Compound  Symmetry  Method  Density [g/cm³]  Energy relative to competing phases [meV per atom]  Cohesive energy (E_coh) [eV per atom]  N(EF) [per eV per atom]
Hf4N3  I4/mmm  r2SCAN  13.55  76  7.31  0.42